DFT results

Within DFT (PBE), the (11-20) surface plane of rhombohedral Al2CO [R3m, No. 160] (8.1 Å thin film) (remark: doubtful: it includes the strain energy of another functional's geometry) is found to have a surface energy of 1.34 J m-2.

The (001) surface of FeB-type TiSi [Pnma] (5.0 Å film) was studied in DFT (PBEsol), where its average DOS within approximately ±0.2 eV of the Fermi level equals 1.217 states/eV per atom.

Within DFT (LDA), monoclinic AlB5N6 [Cm, No. 8] (remark: doubtful: it includes the strain energy of another functional's geometry) is found to have an enthalpy of formation of -1.30 eV per atom.

Within WC, Ti substituting for Lu (site 1 of 2) in LuGaO3 [P63cm] (1 in 6) is found to have a total spin moment ms of the cell of 0.925 μB and a largest on-site spin moment of 0.792 μB.

Within PET-OMAD-S (machine-learned potential), monoclinic KLiAg6Se4 [Cm, No. 8] is found to have a cell volume per atom of 22.5 Å³ per atom.

Within PET-MAD-S 1.6 (machine-learned potential), a neutral Zr vacancy in ZrTi3N4 [Pm-3m] (32-atom cell, from the pure elements) is found to have a defect formation enthalpy ΔHf of 3.51 eV.

Within PET-OMAD-S (machine-learned potential), trigonal BaGa2Au3 [P-3m1, No. 164] is found to have a bulk modulus B0 of 69 GPa.

A (001) film of HfZrO4 (about 8 Å thick ({101} on the underlying tetragonal axes), with S for the outermost O) was studied in DFT (PBEsol), where its conduction band minimum below the vacuum level equals 4.89 eV.

A neutral germanium vacancy in trigonal SiGe [P3m1, No. 156] (36-atom supercell, Si-rich conditions) was studied in DFT (r2SCAN) (remark: doubtful: it includes the strain energy of another functional's geometry), where its defect formation enthalpy ΔHf equals 3.38 eV.

The (11-20) surface of PbSn [R-3m] (5.1 Å film) was studied in DFT (PBE), where its average DOS within approximately ±0.2 eV of the Fermi level equals 0.768 states/eV per atom.

A two-dimensional structure of VSnSe4 was studied in DFT (LDA) (remark: doubtful: the average over energy may be far from the value at the Fermi level itself, and can even change the other way), where its average DOS within approximately ±0.4 eV of the Fermi level equals 0.501 states/eV per atom.

Ba substituting for Sr in Sr2TiFeO6 [Fm-3m] (1 in 8) was studied in rVV10+U, where its average DOS within approximately ±0.4 eV of the Fermi level equals 0.265 states/eV per atom, its spin polarization P close to the Fermi level equals 50.88 %, its total spin moment ms of the cell equals 15.92 μB and its largest on-site spin moment equals 3.761 μB.

Within DFT (r2SCAN), the (11-20) surface plane of trigonal Si3C [P3m1, No. 156] (6.7 Å thin film) is found to have an average nearest-neighbor distance ⟨dNN⟩ of 1.966 angstrom, a z_max − z_min of the slab's atomic positions of 6.425 angstrom and a shortest interatomic distance of 1.812 angstrom.

Within hybrid DFT (HSE06), the (010) surface plane of monoclinic Ge3SSeTe [Cm, No. 8] (8.0 Å thin film) is found to have a calculated E_gap of 1.44 eV.

tetragonal Ag2ReTcO8 [I-4, No. 82] was studied in MACE-MPA-0 (machine-learned potential), where its aggregate shear-wave velocity VS equals 1.160 km s⁻¹ and its Debye temperature (elastic) equals 157.0 K.

An indium-for-silicon substitution (10-fold site) in orthorhombic TiTaSi4 [F222, No. 22] (substitution level 1/24) was studied in optB88-vdW, where its average DOS within approximately ±0.4 eV of the Fermi level equals 0.275 states/eV per atom.

Within DFT (PBE), the (111) surface plane of bcc Au (13.1 Å thin film) is found to have an average DOS within approximately ±0.2 eV of the Fermi level of 0.257 states/eV per atom.

Within DFT (PBEsol), Si substituting for N (next to 2 Ga and 2 In) in In2GaN2As [C2] (1 in 10) is found to have an average DOS within approximately ±0.4 eV of the Fermi level of 0.111 states/eV per atom.

A neutral Si interstitial in hexagonal diamond Si [P63/mmc] (36-atom cell, from the pure elements) was studied in DFT (PBEsol), where its defect formation enthalpy ΔHf equals 2.85 eV.

Measurements on bulk GaN (P63mc) find a band gap of 3.44 eV (direct). Within HSE06@PBE, the (11-20) surface plane of rhombohedral GaN [R-3m, No. 166] (9.4 Å thin film) is found to have a calculated minimum direct energy gap of 1.378 eV.

A neutral molybdenum vacancy in rhombohedral MoW2N3 [R32, No. 155] (24-atom supercell, referenced to the pure elements) was studied in PET-MAD-S 1.6 (machine-learned potential), where its defect formation enthalpy ΔHf equals -1.94 eV.

The (111) surface plane of L12 AuCu3 [Pm-3m, No. 221] (4.3 Å thin film) was studied in revPBE (remark: doubtful: the k-mesh, or the interpolation on it, may be too coarse), where its average DOS within approximately ±0.2 eV of the Fermi level equals 0.329 states/eV per atom.

Within MACE-MPA-0 (machine-learned potential), monoclinic YSc4GaN6 [P2/m, No. 10] is found to have a bulk modulus B0 of 174 GPa.

The (010) surface plane of monoclinic CdSbS2Br [C2/m, No. 12] (5.9 Å thin film) was studied in DFT (PBEsol), where its VBM depth below vacuum equals 5.75 eV.

Within DFT (PBE), the (001) surface of rock-salt NaF [Fm-3m] (11.3 Å film) is found to have a conduction band minimum below the vacuum level of 0.95 eV.

Experimentally, SiO2 (P6222) has a = 5.01, c = 5.446 Å (β-quartz) and a density of 2.53 g/cm³ (β-quartz). high quartz (SiO2) was studied in DFT (r2SCAN), where its lattice parameter a equals 5.062 angstrom, its unit-cell edge length c equals 5.544 angstrom, its density equals 2.433 g/cc, its average nearest-neighbor distance ⟨dNN⟩ equals 1.609 angstrom and its average distance from Si to its 4 nearest neighbors equals 1.609 angstrom.

Experiment gives YNbO4 (C2/c) a band gap of 4.1 eV. Within HSE06@PBE, M-YNbO4 is found to have a calculated minimum direct energy gap of 5.804 eV.

A two-dimensional structure of monoclinic NbWS4 [Cm, No. 8] (thickness 1 layer) was studied in r²SCAN+D3(BJ), where its electron work function equals 6.05 eV.

In experiments on bulk TaN (ε, hexagonal B35), the band gap is 0 eV (a metal, no gap). Within r²SCAN+SOC, the (11-20) surface plane of θ-TaN (10.3 Å thin film) is found to have a calculated E_gap of 0.00 eV.

Within DFT (LDA), the (10-10) surface plane of trigonal CoNi2Si6 [P-3m1, No. 164] (9.8 Å thin film) is found to have an average DOS within approximately ±0.2 eV of the Fermi level of 0.329 states/eV per atom.

Within MS2, the (0001) surface plane of trigonal MnCo2 [P-3m1, No. 164] (11.9 Å thin film) (remark: doubtful) is found to have an electron work function of 4.75 eV.

Within DFT (PBEsol), the (11-20) surface plane of rhombohedral GeSiCSn [R3m, No. 160] (7.4 Å thin film) is found to have a surface energy of 1.19 J m-2.